Computed values

crystal; symmetry; system; method; remark; result
tetragonal IrO₂; P4₂/mnm; helium at an interstitial site (Heᵢ), He dissolved from He gas into its most stable position, adjacent to 6 O and 2 Ir; r2SCAN+rVV10 on rescaled r2SCAN geometries; not checked against measurements; "energy of solution ΔE_sol (ZPE not included) 2.00 eV; solution energy including r2SCAN zero-point energy 2.11 eV"
an extra Bi atom in amorphous W39Si23N38; -; relaxed from the largest voids, mean over sites; RPBE on r2SCAN geometries; "not checked against measurements; a learned potential made the glass; an estimate, as the glass settled further at some sites; the glass settled further at some sites"; solution energy referenced to bulk Bi 2.27 eV
Ti2CN; I41/amd; In on Ti's site, an ordered alloy; DFT (r2SCAN); not checked against measurements; heat of solution of indium (references: bulk In and bulk Ti) 6.10 eV
orthorhombic TiSi₂; Cmcm; nickel at an interstitial site (Niᵢ); PBEsol on r2SCAN geometries; not checked against measurements; solution energy of Ni relative to bulk Ni 0.02 eV
interstitial W in amorphous Ta₃N₅; -; charge q = +6, EF − E_VBM = Eg/2, mean of the per-cell minimum-energy sites; DFT (r2SCAN); "not checked against measurements; a learned potential made the glass; the glass settled further in some cells"; "solution energy referenced to bulk W -4.40 eV; E_sol (ref. free W atom) -12.32 eV"
excess Rh atom dissolved in OSG (SiCOH) with 1 methyl : 3 Si; -; charge q = -1, EF − E_VBM = Eg/2, mean of the per-cell minimum-energy sites; PBEsol on r2SCAN geometries; "not checked against measurements; the glass is a bond-switching model"; "solution energy referenced to bulk Rh 4.70 eV; E_sol (ref. free Rh atom) -1.98 eV"
RuAl; Pm-3m; Ca on Ru's site, rich limits set by the pure elements or spontaneous vacancies, ignoring other compounds; DFT (r2SCAN); not checked against measurements; "Ca impurity formation energy in the Ru-rich limit, referenced to bulk Ca 2.41 eV; Ca impurity formation energy in the Al-rich limit, referenced to bulk Ca 0.99 eV"
Ti3SiC2; P63/mmc; Sb on C's site; PBEsol on r2SCAN geometries; not checked against measurements; Sb impurity formation energy, referenced to bulk Sb and diamond 6.60 eV
hexagonal NbB₂; P6/mmm; zinc at an interstitial site (Znᵢ); optB86b-vdW on r2SCAN geometries; "not checked against measurements; it pushes an atom of B off its site"; solution energy of Zn relative to bulk Zn 7.35 eV
cubic TiC; Fm-3m; Cl bound to the Ti vacancy, V_Ti-trapped Cl, 5 Ti/6 C coordination, host C relaxed away from lattice sites, V_Ti formation counted, referenced to Cl₂(g) and pure Ti; RPBE on rescaled r2SCAN geometries; not checked against measurements; "energy of solution ΔE_sol (ZPE not included) 5.58 eV; solution energy including r2SCAN zero-point energy 5.63 eV"
hexagonal V₂AlC; P6₃/mmc; N bound to the C vacancy, N neighboring 6 V, incl. C vacancy formation, μ_N from NH₃ with H₂ as product, μ_C from pure C; r2SCAN+rVV10 on rescaled r2SCAN geometries; not checked against measurements; "energy of solution ΔE_sol (ZPE not included) -0.37 eV; solution energy including r2SCAN zero-point energy -0.78 eV"
an extra La atom in amorphous Ti35Al15N50; -; relaxed from the largest voids, mean over sites; RPBE on r2SCAN geometries; "not checked against measurements; a learned potential made the glass; an estimate, as the glass settled further at some sites"; solution energy referenced to bulk La -0.10 eV
cubic HfC; Fm-3m; gallium substitutional on hafnium (Ga_Hf), chemical-potential range limited by precipitation of the pure elements or by vacancies forming spontaneously, without other compounds as competing phases; PBEsol on r2SCAN geometries; not checked against measurements; "Ga impurity formation energy in the Hf-rich limit, referenced to bulk Ga 5.14 eV; Ga impurity formation energy in the C-rich limit, referenced to bulk Ga 3.93 eV"
trigonal Ni₂Al₃; P-3m1; silicon substitutional on nickel (Si_Ni); DFT (r2SCAN); not checked against measurements; heat of solution of silicon (references: bulk Si and bulk Ni) 1.73 eV
cubic RuSi; Pm-3m; silver at an interstitial site (Agᵢ); DFT (r2SCAN); "not checked against measurements; it pushes an atom of Si off its site"; solution energy of Ag relative to bulk Ag 8.27 eV
interstitial Zn in amorphous HfO₂; -; charge q = +2, EF − E_VBM = Eg/2, mean of the per-cell minimum-energy sites; DFT (r2SCAN); "not checked against measurements; a learned potential made the glass; the glass settled further in some cells"; "solution energy referenced to bulk Zn -0.27 eV; E_sol (ref. free Zn atom) -1.74 eV"
cubic RhAl; Pm-3m; osmium substitutional on aluminum (Os_Al); DFT (r2SCAN); not checked against measurements; heat of solution of osmium (references: bulk Os and bulk Al) 4.59 eV
hexagonal Ti₅Si₃; P6₃/mcm; cadmium substitutional on titanium (Cd_Ti), most favorable crystallographically distinct site, rich conditions limited only by the pure elements or spontaneous vacancies, no other intermetallics or compounds included; optB86b-vdW on r2SCAN geometries; not checked against measurements; "Cd impurity formation energy in the Ti-rich limit, referenced to bulk Cd 1.85 eV; Cd impurity formation energy in the Si-rich limit, referenced to bulk Cd 0.61 eV"
an extra Co atom in hydrogenated amorphous carbon (a-C:H) with 36% H; -; charge +1, Fermi level at mid-gap, mean over cells' lowest sites; r2SCAN+rVV10 on r2SCAN geometries; "not checked against measurements; the glass is a bond-switching model"; "solution energy referenced to bulk Co 2.26 eV; E_sol (ref. free Co atom) -2.63 eV"
Mo3Al; Pm-3n; Li on Al's site; DFT (r2SCAN); not checked against measurements; heat of solution of lithium (references: bulk Li and bulk Al) 2.17 eV
hexagonal ZrB₂; P6/mmm; vanadium substitutional on zirconium, chemical-potential range limited by precipitation of the pure elements or by vacancies forming spontaneously, without other compounds as competing phases; DFT (r2SCAN); "not checked against measurements; may not be converged with the cell's size"; "V impurity formation energy in the Zr-rich limit, referenced to bulk V 1.87 eV; V impurity formation energy in the B-rich limit, referenced to bulk V -1.33 eV"
cubic Ni₃Al; Pm-3m; helium at an interstitial site (Heᵢ), He(g) → He at the minimum-energy site, 6 Ni in its coordination shell; DFT (r2SCAN); "not checked against measurements; run without spin, though r2SCAN would give the crystal moments"; "energy of solution ΔE_sol (ZPE not included) 4.32 eV; E_sol (with ZPE) 4.38 eV"
hexagonal NbN; P-6m2; bismuth substitutional on nitrogen (Bi_N); optB86b-vdW on r2SCAN geometries; not checked against measurements; dissolution energy of Bi with bulk Bi and N₂ as reference states 12.49 eV
hexagonal NbSi₂; P6₂22; rhodium substitutional on niobium (Rh_Nb); optB86b-vdW on r2SCAN geometries; not checked against measurements; heat of solution of rhodium (references: bulk Rh and bulk Nb) 0.97 eV